compound	symmetry	system	method	average outward displacement of the defect's nearest neighbors [Å]	largest atomic shift in the host crystal [Å]
Ga3FeMg2	P6_3/mmc, No. 194	neutral gallium-on-iron antisite defect, 36-atom supercell	r²SCAN	0.116	0.122
GaCu2AuTe4	I-42m, No. 121	neutral tellurium vacancy defect, 32-atom supercell	r²SCAN	0.754	0.853
Hf2Ti5C2N5	C2/m, No. 12	neutral hafnium vacancy defect, 42-atom supercell	r²SCAN	0.066	0.146
ZnV2N	R-3m, No. 166	neutral zinc vacancy defect, 28-atom supercell	r²SCAN	-0.019	0.031
ordered Mg0.5Zn0.5S0.25Te0.75	Pm, No. 6	neutral tellurium vacancy defect (site 2 of 3), 32-atom supercell	r²SCAN	-0.243	0.899
VTiO3	R32, No. 155	neutral titanium-on-vanadium antisite defect, 40-atom supercell	r²SCAN	-0.035	0.047
Ti2TaSr3O9	P-3m1, No. 164	neutral strontium vacancy defect (site 1 of 2), 30-atom supercell	r²SCAN	0.043	0.108
EuRbS2O8	C2/c, No. 15	neutral sulfur vacancy defect, 48-atom supercell	PBEsol	-0.453	1.706
HfZrSbAs	P-6m2	neutral Sb-on-Zr antisite, 32-atom cell	r²SCAN	0.076	0.196
D022 MoNi3	I4/mmm	neutral Mo vacancy, 36-atom cell	r²SCAN	-0.021	0.088
Ta4WC2N3	Cm	neutral Ta vacancy (next to 4 C and 2 N), 30-atom cell	r²SCAN	0.116	0.164
In2Ga3Al3Sb8	P1	neutral Al vacancy (site 1 of 3), 32-atom cell	r²SCAN	-0.252	0.500
TiNb4C4	I4/m	neutral Ti-on-Nb antisite, 36-atom cell	r²SCAN	-0.027	0.029
AgCu6In	P-6m2	neutral Cu vacancy (site 1 of 2), 24-atom cell	r²SCAN	-0.011	0.197
SnTiS4	P-3m1, No. 164	neutral sulfur vacancy defect (site 4 of 4), 36-atom supercell	r2SCAN+D3(BJ)	0.353	0.375
Ni9AlGe2	P4/mmm	neutral Al vacancy, 48-atom cell	r²SCAN	-0.039	0.043